Computed values

Formula & System & Method & Remark & Result \\
\hline
amorphous Ta2O5 with 4.7 OH per nm² & reaction [C6H6N]* + Ru(tmm)(CO)3 → [C6H6N]Ru(tmm)(CO)2* + CO (Ru(tmm)(CO)3 = tricarbonyl(trimethylenemethane)ruthenium) at a full inhibitor layer of aniline (bound by aniline + OH* → C6H6N* + H2O; 3.9 per nm²), 1.27 nm² cell & rev-vdW-DF2//r2SCAN+rVV10 & not checked against measurements; one patch of a glass that a learned potential made; the slab has a lower form & transition-state energy (relative to the separated reactants) 2.14 eV; activation barrier (from the adsorbed state) 2.60 eV; reaction energy (from the separated reactants to the adsorbed products) 2.09 eV; reaction energy (from the separated reactants to the separated products) 2.09 eV \\
clean molybdenum (110) surface & reaction Hf(NMe2)4 → Hf(NMe2)3* + NMe2* (Hf(NMe2)4 = tetrakis(dimethylamido)hafnium) at a full inhibitor layer of (dimethylamino)trimethylsilane (bound by SiMe3(NMe2) → SiC5H14N* + ½ H2; 2.0 per nm²), 1.54 nm² supercell & rev-vdW-DF2//r2SCAN+rVV10 & not checked against measurements; the inhibitors move aside, over an unknown barrier & transition-state energy (relative to the separated reactants) 1.00 eV; activation barrier (from the adsorbed state) 1.50 eV; shift of the transition-state energy by the inhibitor (inhibited less uninhibited surface, each at its best site) 3.74 eV; reaction energy (from the separated reactants to the adsorbed products) 0.74 eV \\
clean tungsten (110) surface & reaction Hf(NMe2)4 → C8H23HfN4* + H* (by C-H scission; Hf(NMe2)4 = tetrakis(dimethylamido)hafnium) at a full inhibitor layer of ethanethiol (bound by EtSH → C2H5S* + ½ H2; 6.1 per nm²), 1.48 nm² supercell & rev-vdW-DF2//r2SCAN+rVV10 & not checked against measurements; the inhibitors move aside, over an unknown barrier & transition-state energy (relative to the separated reactants) 2.09 eV; activation barrier (from the adsorbed state) 2.52 eV; shift of the transition-state energy by the inhibitor (inhibited less uninhibited surface, each at its best site) 5.13 eV \\
clean TiN (100) facet & reaction [CH3O]* + Ru(EtCp)2 → EtCp* + [CH3O]Ru(EtCp) (Ru(EtCp)2 = bis(ethylcyclopentadienyl)ruthenium) at a full inhibitor layer of trimethoxy(propyl)silane (bound by Si(nPr)(OMe)3 → SiC5H13O2* + CH3O*; 1.7 per nm²), 1.78 nm² supercell & r2SCAN+rVV10 & not checked against measurements; from a constrained structure, not a true saddle & transition-state energy (relative to the separated reactants) 5.51 eV \\
bare Ru(0001) & reaction HfCp(NMe2)3 → Hf(C5H5)(NMe2)2* + NMe2* (HfCp(NMe2)3 = (cyclopentadienyl)tris(dimethylamido)hafnium) at a full inhibitor layer of methanethiol (bound by MeSH → CH3S* + ½ H2; 6.3 per nm²), 1.57 nm² cell & r2SCAN+rVV10 & not checked against measurements; from a constrained structure, not a true saddle & transition-state energy (relative to the separated reactants) 3.21 eV; activation barrier (from the adsorbed state) 3.91 eV; shift of the transition-state energy by the inhibitor (inhibited less uninhibited surface, each at its best site) 5.70 eV \\
amorphous Si$_{3}$N$_{4}$ with surface densities of 4.3 NH$_{2}$ and 4.3 NH per nm² & reaction N-H* + HfCl4 → N-HfCl3* + HCl at a full inhibitor layer of acetylacetone (enol) (bound by Hacac + NH2* → C5H7O2* + NH3; 3.4 per nm²), less one molecule per cell,, 1.16 nm² supercell & optB88-vdW//r2SCAN+rVV10 & not checked against measurements; from a constrained structure, not a true saddle; its edge-sharing tetrahedra may be unusually reactive; one patch of a glass that a learned potential made; the slab has a lower form & transition-state energy (relative to the separated reactants) -0.23 eV; activation barrier (from the adsorbed state) 1.33 eV; shift of the transition-state energy by the inhibitor (inhibited less uninhibited surface, each at its best site) 0.99 eV \\
organosilica glass (SiCOH) with Si:CH3 = 3:2 (model composition Si$_{27}$C$_{18}$O$_{45}$H$_{54}$) & reaction Si-CH3 + HF → Si-F + CH4 of one molecule with one Si-CH3 bond, scissile bond of 1.83 Å chosen to give a low-energy transition structure, attacked Si center bearing 3 O and 1 C, departing C bearing 3 H and 1 Si, angled 110°, 111° and 113° from that bond & r2SCAN on r2SCAN+rVV10 geometries & barely checked against measurements; the glass is a bond-switching model; probably about 0.2 eV too low, to judge by coupled cluster on molecules & transition-state energy (relative to the free gas and the empty glass) 1.40 eV; activation barrier (from the molecule's lowest state beside the bond) 1.73 eV \\
amorphous Al2O3 with 7.2 OH per nm² & reaction [C4H12NSi]* + Ru(tmm)(CO)3 → [C4H12NSi]Ru(tmm)(CO)2* + CO (Ru(tmm)(CO)3 = tricarbonyl(trimethylenemethane)ruthenium) at a full inhibitor layer of bis(dimethylamino)dimethylsilane (bound by SiMe2(NMe2)2 + H* → SiC4H12N* + C2H7N; 1.8 per nm²), less one molecule per cell,, 1.11 nm² cell & ωB97M-V//r2SCAN+rVV10 & not checked against measurements; an unconfirmed saddle; one patch of a glass that a learned potential made; the slab has a lower form & transition-state energy (relative to the separated reactants) 1.18 eV; activation barrier (from the adsorbed state) 2.05 eV \\
amorphous MoO$_{3}$ slab with a surface OH density of 4.1 per nm², modeling the native oxide on molybdenum & reaction OH* + Hacac → acac* + H2O (Hacac = acetylacetone (enol)), 1.46 nm² supercell & r2SCAN+rVV10 & this method missed its lab check on barriers; one patch of a glass that a learned potential made & transition-state energy (relative to the separated reactants) -0.54 eV \\
amorphous silicon oxycarbide with 9% C and no H (modelled as Si42C10O64) & reaction Si-O + H2 → Si-H + H-O of one molecule with one Si-O bond, lowest found in a search over such bonds & PBE0-D3(BJ) on r2SCAN+rVV10 geometries & barely checked against measurements; the glass is a bond-switching model; probably about 0.2 eV too low, to judge by coupled cluster on molecules & transition-state energy (relative to the free gas and the empty glass) 1.38 eV \\
amorphous SiO$_{2}$ with 4.1 OH/nm² & reaction [C4H9O3P]H* + HfI4 → [C4H9O3P]HfI3* + HI at a full inhibitor layer of butylphosphonic acid (bound by BuPO3H2 + OH* → PC4H10O3* + H2O; 3.4 per nm²), 1.45 nm² supercell & rev-vdW-DF2//r2SCAN+rVV10 & not checked against measurements; one patch of a glass that a learned potential made; the slab has a lower form & transition-state energy (relative to the separated reactants) -1.08 eV; activation barrier (from the adsorbed state) 0.14 eV \\
amorphous HfO$_{2}$ with 6.7 OH/nm² & reaction MoCl5 → MoCl4* + Cl* at a full inhibitor layer of ethanol (bound by EtOH + OH* → C2H5O* + H2O; 5.9 per nm²), less one molecule per cell,, 1.19 nm² supercell & r2SCAN+rVV10 & not checked against measurements; one patch of a glass that a learned potential made & transition-state energy (relative to the separated reactants) 1.06 eV; shift of the transition-state energy by the inhibitor (inhibited less uninhibited surface, each at its best site) 3.64 eV \\
clean copper (111) surface & reaction Hf(NMe2)4 → Hf(NMe2)3* + NMe2* (Hf(NMe2)4 = tetrakis(dimethylamido)hafnium) at a full inhibitor layer of butanethiol (bound by BuSH → C4H9S* + ½ H2; 6.1 per nm²), less one molecule per cell,, 1.48 nm² supercell & optB88-vdW//r2SCAN+rVV10 & not checked against measurements; a surface atom is drawn up, over an unknown barrier; from a constrained structure, not a true saddle; its electronic state is in doubt & transition-state energy (relative to the separated reactants) 2.98 eV; activation barrier (from the adsorbed state) 3.92 eV \\
hydroxylated ZrO$_{2}$($\bar{1}$11) in the monoclinic phase, with 4.5 bridging OH/nm² & reaction O-H* + SiMe2(NMe2)2 → O-SiMe2(NMe2)* + HNMe2 (SiMe2(NMe2)2 = bis(dimethylamino)dimethylsilane), 1.33 nm² supercell & optB88-vdW//r2SCAN+rVV10 & r2SCAN+rVV10 missed its lab check on barriers & transition-state energy (relative to the separated reactants) -0.70 eV \\
a-Na$_{2}$Si$_{2}$O$_{5}$ & reaction Na-O + H2O → Na-OH + H-O of one molecule with one Na-O bond, at one 2.2 Å bond picked for a low transition state and for a low product, with the attacked Na bonded to 3 O, and the leaving O to 1 Si and 2 Na at angles of 87° and 145° to the bond & PBE0-D3(BJ) on r2SCAN+rVV10 geometries & barely checked against measurements; a learned potential made the glass; other bonds change too; probably about 0.2 eV too low, to judge by coupled cluster on molecules; the search is unsure in glasses with a metal; the product is barely a minimum & transition-state energy (relative to the free gas and the empty glass) -0.95 eV; activation barrier (from the molecule's lowest state beside the bond) 0.28 eV \\
phosphosilicate glass (PSG) with P:Si = 1:8 (Si$_{32}$P$_{4}$O$_{74}$ model) & reaction P-O + NH3 → P-NH2 + H-O of one molecule with one P-O bond, typical-bond average, N = 3 & rev-vdW-DF2 on r2SCAN+rVV10 geometries & barely checked against measurements; the glass is a bond-switching model; probably about 0.2 eV too low, to judge by coupled cluster on molecules; at some sites a higher saddle may lie on the way; at some sites the H passes by way of another atom & transition-state energy (relative to the free gas and the empty glass) 1.41 eV \\